Computed values

The band of the Ge-Cl stretch of Cl bonded to Ge (one mode per cell) at the reacting site before the step SiCl2(g) + Cl* → SiCl3* (at a surface Ge atom next to Ge) on Cl-covered Si(001)-2×1 (2.4 nm² cell) was studied in rev-vdW-DF2 (remark: not checked against measurements), where its infrared intensity (per cell, field normal to the surface) equals 7.5 km/mol.